Calculated properties

| Crystal | Case | Theory | Remark | out-of-plane polar cation–anion displacement δ_z in cation plane 7 [Å] | out-of-plane polar cation–anion displacement δ_z in cation plane 8 [Å] |
|---|---|---|---|---|---|
| TiN/Al0.67Sc0.33N/TiN stack in short circuit ((0001)-oriented wurtzite film, Ti-terminated (111) electrodes) | 8 cation planes thick, ordered alloy with zigzag chains of the rarer cation, rock-salt TiN strained to fit the film, single domain, with Y in place of all the outermost cations at its top interface, polarized away from the top interface, planes counted from the interface that the polarization points away from | r2SCAN+rVV10 | not checked against measurements; the electrode is strained by up to 5.6% | 0.56 | 0.60 |